Computed values

1. Ag2V3S6Se (P31m): r2SCAN unit-cell edge length a 5.517 Å, c 7.847 Å
2. CsCl-type RhIn (Pm-3m), Ta substituting for Rh, 1 in 16: r2SCAN unit-cell edge length a 3.217 Å, doped-site bond distance d$_{avg}$, averaged over the 8 nearest neighbours 2.848 Å, relative change in volume per atom 1.221 %